Q: What does PBEsol + Boltzmann transport with a constant relaxation time give for ullmannite-type PdSbS (relaxed using the r2SCAN functional) (remark: the same calculation in r2SCAN missed its lab check on Hall coefficients for a constant mean free path; the mean Hall coefficient's sign depends on the scattering that is assumed)?
A: The ordinary weak-field Hall coefficient at 295 K (negative if electron-like) is -9.46 ×10⁻¹⁰ m³/C.

Task: estimate the HSE06 + Boltzmann transport with a constant mean free path result for Al2BaSi2 (Cmcm) (DFT-r2SCAN optimised structure, a_0 < c_0 < b_0) (remark: the same calculation in r2SCAN missed its lab check).
Answer: ordinary weak-field Hall coefficient at 295 K (negative if electron-like) (field along a) -2.05 ×10⁻¹⁰ m³/C, ordinary weak-field Hall coefficient at 295 K (negative if electron-like) (field along b) -23.6 ×10⁻¹⁰ m³/C, ordinary weak-field Hall coefficient at 295 K (negative if electron-like) (field along c) -7.04 ×10⁻¹⁰ m³/C and ordinary weak-field Hall coefficient at 295 K (negative if electron-like) (averaged over directions) -10.9 ×10⁻¹⁰ m³/C

Q: What does r2SCAN + Boltzmann transport with a constant mean free path give for Ag3BO3 (R32) (relaxed using the r2SCAN functional) (remark: this method missed its lab check; the lattice has imaginary phonons at 295 K in one or more functionals; a component's sign depends on the scattering that is assumed; the bands' parts of the mean Hall coefficient nearly cancel, so unequal scattering could change even its sign)?
A: The ordinary weak-field Hall coefficient at 295 K (negative if electron-like) (field along a) is 15.8 ×10⁻¹⁰ m³/C, the ordinary weak-field Hall coefficient at 295 K (negative if electron-like) (field along c) is -75.2 ×10⁻¹⁰ m³/C and the ordinary weak-field Hall coefficient at 295 K (negative if electron-like) (averaged over directions) is -14.6 ×10⁻¹⁰ m³/C.

Task: estimate the r2SCAN + Boltzmann transport with a constant relaxation time result for Rh3La4 (I-43d) (relaxed using the r2SCAN functional) (remark: this method missed its lab check on Hall coefficients for a constant mean free path).
Answer: ordinary weak-field Hall coefficient at 295 K (negative if electron-like) -1.19 ×10⁻¹⁰ m³/C

Q: What does LAK + Boltzmann transport with a constant relaxation time give for Ni2CaSi (P6_3/mmc) (relaxed using the r2SCAN functional) (remark: the same calculation in r2SCAN missed its lab check on Hall coefficients for a constant mean free path; so anisotropic that a polycrystal's value can lie far from the mean)?
A: The ordinary weak-field Hall coefficient at 295 K (negative if electron-like) (field along a) is -1.13 ×10⁻¹⁰ m³/C, the ordinary weak-field Hall coefficient at 295 K (negative if electron-like) (field along c) is 0.902 ×10⁻¹⁰ m³/C and the ordinary weak-field Hall coefficient at 295 K (negative if electron-like) (averaged over directions) is -0.452 ×10⁻¹⁰ m³/C.

Task: estimate the LAK + Boltzmann transport with a constant mean free path result for LiPdIn2 (Fm-3m) (r2SCAN structure) (remark: the same calculation in r2SCAN missed its lab check).
Answer: ordinary weak-field Hall coefficient at 295 K (negative if electron-like) 2.69 ×10⁻¹⁰ m³/C

Task: estimate the HSE06 + Boltzmann transport with a constant mean free path result for Al6Fe (Cmcm) (structure optimized with r2SCAN, axes chosen so that c > a > b) (remark: the same calculation in r2SCAN missed its lab check; a component's sign depends on the scattering that is assumed; so anisotropic that a polycrystal's value can lie far from the mean).
Answer: ordinary weak-field Hall coefficient at 295 K (negative if electron-like) (field along a) -1.64 ×10⁻¹⁰ m³/C, ordinary weak-field Hall coefficient at 295 K (negative if electron-like) (field along b) -3.95 ×10⁻¹⁰ m³/C, ordinary weak-field Hall coefficient at 295 K (negative if electron-like) (field along c) 12.5 ×10⁻¹⁰ m³/C and ordinary weak-field Hall coefficient at 295 K (negative if electron-like) (averaged over directions) 2.29 ×10⁻¹⁰ m³/C

Task: estimate the HSE06 + Boltzmann transport with a constant mean free path result for Hf4CuSi4 (C2/m) (r2SCAN structure, axes b < c < a) (remark: the same calculation in r2SCAN missed its lab check).
Answer: ordinary weak-field Hall coefficient at 295 K (negative if electron-like) (averaged over directions) 6.81 ×10⁻¹⁰ m³/C

Task: estimate the PBEsol + Boltzmann transport with a constant relaxation time result for Sn4Hf5 (P6_3/mcm) (relaxed using the r2SCAN functional) (remark: the same calculation in r2SCAN missed its lab check on Hall coefficients for a constant mean free path; so anisotropic that a polycrystal's value can lie far from the mean).
Answer: ordinary weak-field Hall coefficient at 295 K (negative if electron-like) (field along a) 1.70 ×10⁻¹⁰ m³/C, ordinary weak-field Hall coefficient at 295 K (negative if electron-like) (field along c) 1.43 ×10⁻¹⁰ m³/C and ordinary weak-field Hall coefficient at 295 K (negative if electron-like) (averaged over directions) 1.61 ×10⁻¹⁰ m³/C

Task: estimate the PBEsol + Boltzmann transport with a constant relaxation time result for Ta2PdSe6 (C2/m) (r2SCAN structure, axes b < c < a) (remark: the same calculation in r2SCAN missed its lab check on Hall coefficients for a constant mean free path; without dispersion, so weakly bound layers or chains may lie too far apart; the mean Hall coefficient's sign depends on the scattering that is assumed; so anisotropic that a polycrystal's value can lie far from the mean; numerically unsure, as it hardly conducts in one direction).
Answer: ordinary weak-field Hall coefficient at 295 K (negative if electron-like) (averaged over directions) -8.63 ×10⁻¹⁰ m³/C

Q: What does PBEsol + Boltzmann transport with a constant relaxation time give for Ta2OsB2 (P4/mnc) (r2SCAN structure) (remark: the same calculation in r2SCAN missed its lab check on Hall coefficients for a constant mean free path; the mean Hall coefficient's sign depends on the scattering that is assumed)?
A: The ordinary weak-field Hall coefficient at 295 K (negative if electron-like) (field along a) is 2.53 ×10⁻¹⁰ m³/C, the ordinary weak-field Hall coefficient at 295 K (negative if electron-like) (field along c) is -7.31 ×10⁻¹⁰ m³/C and the ordinary weak-field Hall coefficient at 295 K (negative if electron-like) (averaged over directions) is -0.752 ×10⁻¹⁰ m³/C.

Q: What does PBEsol + Boltzmann transport with a constant relaxation time give for InPd3 (Pm-3m) (relaxed using the r2SCAN functional) (remark: the same calculation in r2SCAN missed its lab check on Hall coefficients for a constant mean free path; the mean Hall coefficient's sign depends on the scattering that is assumed)?
A: The ordinary weak-field Hall coefficient at 295 K (negative if electron-like) is -0.492 ×10⁻¹⁰ m³/C.

Q: What does r2SCAN + Boltzmann transport with a constant relaxation time give for Ni4LuB (P6/mmm) (relaxed using the r2SCAN functional) (remark: this method missed its lab check on Hall coefficients for a constant mean free path; a component's sign depends on the scattering that is assumed; so anisotropic that a polycrystal's value can lie far from the mean)?
A: The ordinary weak-field Hall coefficient at 295 K (negative if electron-like) (field along a) is 1.58 ×10⁻¹⁰ m³/C, the ordinary weak-field Hall coefficient at 295 K (negative if electron-like) (field along c) is 2.33 ×10⁻¹⁰ m³/C and the ordinary weak-field Hall coefficient at 295 K (negative if electron-like) (averaged over directions) is 1.83 ×10⁻¹⁰ m³/C.

Task: estimate the r2SCAN+SOC + Boltzmann transport with a constant relaxation time result for Pt3Sb2 (Ibam) (structure optimized with r2SCAN, axes chosen so that b > a > c) (remark: the same calculation in r2SCAN missed its lab check on Hall coefficients for a constant mean free path; the mean Hall coefficient's sign depends on the scattering that is assumed).
Answer: ordinary weak-field Hall coefficient at 295 K (negative if electron-like) (field along a) 4.58 ×10⁻¹⁰ m³/C, ordinary weak-field Hall coefficient at 295 K (negative if electron-like) (field along b) 4.02 ×10⁻¹⁰ m³/C, ordinary weak-field Hall coefficient at 295 K (negative if electron-like) (field along c) 1.50 ×10⁻¹⁰ m³/C and ordinary weak-field Hall coefficient at 295 K (negative if electron-like) (averaged over directions) 3.36 ×10⁻¹⁰ m³/C

Q: What does HSE06 + Boltzmann transport with a constant mean free path give for NiLaSi (I4_1md) (relaxed using the r2SCAN functional) (remark: the same calculation in r2SCAN missed its lab check; a component's sign depends on the scattering that is assumed)?
A: The ordinary weak-field Hall coefficient at 295 K (negative if electron-like) (field along a) is 2.95 ×10⁻¹⁰ m³/C, the ordinary weak-field Hall coefficient at 295 K (negative if electron-like) (field along c) is 0.702 ×10⁻¹⁰ m³/C and the ordinary weak-field Hall coefficient at 295 K (negative if electron-like) (averaged over directions) is 2.20 ×10⁻¹⁰ m³/C.

Task: estimate the LAK + Boltzmann transport with a constant mean free path result for Rh3P2 (P-4m2) (relaxed using the r2SCAN functional) (remark: the same calculation in r2SCAN missed its lab check; the lattice has imaginary phonons at 295 K in one or more functionals).
Answer: ordinary weak-field Hall coefficient at 295 K (negative if electron-like) (field along a) 1.36 ×10⁻¹⁰ m³/C, ordinary weak-field Hall coefficient at 295 K (negative if electron-like) (field along c) -0.386 ×10⁻¹⁰ m³/C and ordinary weak-field Hall coefficient at 295 K (negative if electron-like) (averaged over directions) 0.775 ×10⁻¹⁰ m³/C

Q: What does r2SCAN+SOC + Boltzmann transport with a constant mean free path give for Ru6Nb7B8 (P6/m) (relaxed using the r2SCAN functional) (remark: the same calculation in r2SCAN missed its lab check; a component's sign depends on the scattering that is assumed; so anisotropic that a polycrystal's value can lie far from the mean)?
A: The ordinary weak-field Hall coefficient at 295 K (negative if electron-like) (field along a) is 3.19 ×10⁻¹⁰ m³/C, the ordinary weak-field Hall coefficient at 295 K (negative if electron-like) (field along c) is -13.8 ×10⁻¹⁰ m³/C and the ordinary weak-field Hall coefficient at 295 K (negative if electron-like) (averaged over directions) is -2.46 ×10⁻¹⁰ m³/C.

Task: estimate the r2SCAN+SOC + Boltzmann transport with a constant relaxation time result for Ir2BaB2 (I4/mmm) (relaxed using the r2SCAN functional) (remark: the same calculation in r2SCAN missed its lab check on Hall coefficients for a constant mean free path).
Answer: ordinary weak-field Hall coefficient at 295 K (negative if electron-like) (field along a) -10.6 ×10⁻¹⁰ m³/C, ordinary weak-field Hall coefficient at 295 K (negative if electron-like) (field along c) 9.62 ×10⁻¹⁰ m³/C and ordinary weak-field Hall coefficient at 295 K (negative if electron-like) (averaged over directions) -3.86 ×10⁻¹⁰ m³/C

Q: What does r2SCAN + Boltzmann transport with a constant mean free path give for Sn2Nb (Fddd) (r2SCAN-optimized geometry with lattice parameters a < b < c) (remark: this method missed its lab check; a component's sign depends on the scattering that is assumed; the bands' parts of the mean Hall coefficient nearly cancel, so unequal scattering could change even its sign)?
A: The ordinary weak-field Hall coefficient at 295 K (negative if electron-like) (field along a) is -1.99 ×10⁻¹⁰ m³/C, the ordinary weak-field Hall coefficient at 295 K (negative if electron-like) (field along b) is 3.05 ×10⁻¹⁰ m³/C, the ordinary weak-field Hall coefficient at 295 K (negative if electron-like) (field along c) is -1.83 ×10⁻¹⁰ m³/C and the ordinary weak-field Hall coefficient at 295 K (negative if electron-like) (averaged over directions) is -0.258 ×10⁻¹⁰ m³/C.

Q: What does PBEsol + Boltzmann transport with a constant relaxation time give for AuLu2 (Pnma) (structure optimized with r2SCAN, axes chosen so that c > a > b) (remark: the same calculation in r2SCAN missed its lab check on Hall coefficients for a constant mean free path; the mean Hall coefficient's sign depends on the scattering that is assumed)?
A: The ordinary weak-field Hall coefficient at 295 K (negative if electron-like) (field along a) is 12.8 ×10⁻¹⁰ m³/C, the ordinary weak-field Hall coefficient at 295 K (negative if electron-like) (field along b) is -13.7 ×10⁻¹⁰ m³/C, the ordinary weak-field Hall coefficient at 295 K (negative if electron-like) (field along c) is 6.62 ×10⁻¹⁰ m³/C and the ordinary weak-field Hall coefficient at 295 K (negative if electron-like) (averaged over directions) is 1.89 ×10⁻¹⁰ m³/C.

Task: estimate the LAK + Boltzmann transport with a constant mean free path result for CsCl-type PdLu (relaxed using the r2SCAN functional) (remark: the same calculation in r2SCAN missed its lab check).
Answer: ordinary weak-field Hall coefficient at 295 K (negative if electron-like) -0.679 ×10⁻¹⁰ m³/C

Q: What does r2SCAN+SOC + Boltzmann transport with a constant mean free path give for LaPd2As2 (I4/mmm) (r2SCAN structure) (remark: the same calculation in r2SCAN missed its lab check)?
A: The ordinary weak-field Hall coefficient at 295 K (negative if electron-like) (field along a) is 4.04 ×10⁻¹⁰ m³/C, the ordinary weak-field Hall coefficient at 295 K (negative if electron-like) (field along c) is 2.14 ×10⁻¹⁰ m³/C and the ordinary weak-field Hall coefficient at 295 K (negative if electron-like) (averaged over directions) is 3.41 ×10⁻¹⁰ m³/C.

Q: What does r2SCAN+SOC + Boltzmann transport with a constant relaxation time give for InAu5K3 (Imma) (DFT-r2SCAN optimised structure, a_0 < c_0 < b_0) (remark: the same calculation in r2SCAN missed its lab check on Hall coefficients for a constant mean free path)?
A: The ordinary weak-field Hall coefficient at 295 K (negative if electron-like) (field along a) is -16.1 ×10⁻¹⁰ m³/C, the ordinary weak-field Hall coefficient at 295 K (negative if electron-like) (field along b) is -11.7 ×10⁻¹⁰ m³/C, the ordinary weak-field Hall coefficient at 295 K (negative if electron-like) (field along c) is -2.61 ×10⁻¹⁰ m³/C and the ordinary weak-field Hall coefficient at 295 K (negative if electron-like) (averaged over directions) is -10.1 ×10⁻¹⁰ m³/C.

Q: What does HSE06 + Boltzmann transport with a constant mean free path give for cubic Sn3Y (relaxed using the r2SCAN functional) (remark: the same calculation in r2SCAN missed its lab check; the mean Hall coefficient's sign depends on the scattering that is assumed)?
A: The ordinary weak-field Hall coefficient at 295 K (negative if electron-like) is -0.372 ×10⁻¹⁰ m³/C.